Simulation summary

At the LAK on r2SCAN geometries level, an O atom (bonded to 4 In; 2.71 Å from the defect) at interstitial H (charge -1; as H on metal; nearest metals In at 1.9 Å, In at 2.0 Å, In at 2.8 Å, In at 3.3 Å and In at 3.6 Å) in amorphous In2O3 (a-In2O3) (remark: such values missed their lab check; a learned potential made the glass; usually not the lowest form at this charge; the sign means little, as η is near 1) shows a C_Q(¹⁷O) of 2.55 MHz. At the r2SCAN meta-GGA level, N on O's site next to Zn on Ga's site in InGaZnO4 (space group P2/m) (with its cations ordered, on the O site with 2 Ga + 2 Zn neighbours at a mean 1.99 Å, net spin 2 μB at charge 0 and 1 μB at charge -1, in a metastable form at charge -1) (remark: one charge is never the lowest (negative U); the pair isn't bound at some charges; from an extrapolated curve; such barriers missed their lab check, and real ones can be far lower) shows a ΔE_b for hole capture, q = -1 (classical, from potential energy curves along the configuration coordinate) of 0.01 eV. According to r2SCAN with semicore states, an In atom (bonded to 5 O at 2.09 to 2.17 Å) (the higher in coupling of 2 such) in In-Ga-Zn oxide (amorphous, 3:1:1 metal atomic ratio) (quenched structure 8, no defects) (remark: such values missed their lab check, which had only other elements; a learned potential made the glass) has a nuclear quadrupole interaction constant C_Q(¹¹⁵In) of 264 MHz. At the harmonic transition-state theory on RPBE//rev-vdW-DF2 level, the reaction Al(CH3)2Cl* → Al(CH3)2* + Cl* on Al-terminated θ-CuAl2(001) precovered with 2.2 hfac per nm² (1.83 nm² cell, hfac: hexafluoroacetylacetonate) (remark: the layer has a lower arrangement that the search missed; the surface itself rearranges; counts from the reactant's rearranged layer; the top may be too high, as its layer is in a higher form than the reactant's; the search may have missed a lower arrangement of the layer; any barrier to entering the layer is left out; may be too fast, as any rise to the separated fragments isn't counted) shows a log10 of the reactive sticking coefficient at 300 °C, neglecting site blocking by the layer of -19.5. According to ωB97M-V/C-PCM//B3LYP-D4, H3PO4-assisted hydrolysis of the Si–Ge bond in the SiGe cluster model SiH2(OH)-GeH3 in aqueous solution (adduct-free direct pathway, 1 M etchant, 3 added explicit waters) (remark: this method missed its lab check) has a ΔG(separated reactants → reactant complex) at 25 °C of 22.0 kJ mol⁻¹, a Gibbs energy of the first transition state relative to the separated reactants (Si-O forms, Si-Ge breaks and 2 H transfers, 25 °C) of 106.4 kJ/mol, a free energy at 25 °C of the bond-cleaved intermediate with a new group on the centre, relative to the isolated reactants of 80.4 kJ mol⁻¹ and a free energy of the product complex with respect to the isolated reactants at 25 °C of -63.8 kJ mol⁻¹. According to HISS, a nitrogen dangling bond with two Si neighbours and one Ga neighbour plus an added H atom, near the interface of Si3N4 grown on the polar faces of Al0.25Ga0.75N (interface 1, a-Si3N4 on the metal face of Al0.25Ga0.75N(0001), 1.4 Å into the Si3N4) (remark: one site in one model; a lower structure may be missing; not checked against measurements) has a passivation energy ΔE_pass w.r.t. molecular H2 at E_F − E_VBM = E_g/2 in Al0.25Ga0.75N (< 0 if exothermic) of -1.49 eV. According to RPBE//rev-vdW-DF2, the reaction CO* → C* + O* on Rh(211) precovered with 9.4 CO per nm² (1.07 nm² cell) (remark: the barrier may be too high, as the path starts above the reactants' lowest state) has a transition-state energy relative to the adsorbed reactant of 2.81 eV, a reverse activation barrier from the separately adsorbed products of 1.54 eV, an E_a,app (from the gas-phase reactant) of 2.06 eV and a change in apparent activation energy relative to the clean surface, both measured from the gas phase of 1.74 eV. At the r2SCAN+rVV10 level, the band of the symmetric C-H stretch of CH2 bonded to two C (one mode per cell) at the reacting site after the step Ru(chd)(CO)3 → Ru(chd)(CO)2* + CO (chd = 1,3-cyclohexadiene) on (101)-oriented alpha-cristobalite SiO2 with 4.9 Q3 Si-OH surface sites per nm² (slab model with a cell area of 1.6 nm²) (remark: such values missed their lab check in r2SCAN+rVV10; the product may have lower forms) shows a harmonic frequency ω of 3000 cm⁻¹, an anharmonic wavenumber estimated from a Morse potential of 2865 cm⁻¹ and a harmonic freq. (deuterated, H → D) of 2187 cm⁻¹. At the r2SCAN meta-GGA level, a pair made of a substitutional Sn dopant and a substitutional Se dopant in diamond cubic silicon (space group Fd-3m) (spin-polarized, total moment 1 μB at charge state +1 and 0 μB at charge state 0) (remark: such values missed their lab check) shows a reorganisation energy λ for q = +1, starting at the q = 0 equilibrium geometry of 0.01 eV, a Huang–Rhys factor on the q = +1 potential energy surface, starting from the q = 0 structure of 0.43, an effective phonon energy at charge +1, +1/0 configuration coordinate of 33 meV, a reorganisation energy λ for q = 0, starting at the q = +1 equilibrium geometry of 0.01 eV, a Huang–Rhys factor on the q = 0 potential energy surface, starting from the q = +1 structure of 0.42 and an effective phonon energy at charge 0, +1/0 configuration coordinate of 32 meV. According to r2SCAN+rVV10, one H2O molecule in non-crystalline Nb2O5 (most favorable site in one cell, center to nearest glass atom 2.4 Å before insertion, shortest contact after insertion 1.64 Å for H–O, no thermal motion) (remark: a learned potential made the glass; for the intact gas, which may also react with the glass) has a molecular Bader charge of 0.04 e, a maximum intramolecular bond length d_max of 0.994 angstrom, a largest single-atom displacement of the glass network of 0.25 angstrom and a glass-network distortion energy ΔE_dist of 0.53 eV. According to r2SCAN meta-GGA, C segregant at the coincidence interface between Ir(111) and β-Si3N4(0001) (Γ = 1/1.60 atoms/nm², 25:3 interface supercell, twisted by 30°, Si3N4 lattice strained 3.2% and 3.2%) (remark: not checked against measurements; an idealized interface, with no sites tried inside the Si3N4; may include a gain of the host's own) has an E_seg at the most stable segregation site, relative to an interstitial site in bulk Ir (negative if bound) of -3.09 eV. At the rev-vdW-DF2 level, ZnEt2 adsorbed on bare WC(0001), ending in W (coverage 1.14 per nm², intact) (remark: at best metastable, as a reacted form is lower in r2SCAN+rVV10) shows a shortest Zn(adsorbate)-W(surface) bond length of 2.60 angstrom.